BaCa2S3 (P-3m1) was studied in PET-OMat-S (machine-learned potential) (remark: without LO-TO splitting), where its highest zone-center phonon frequency equals 290 cm-1.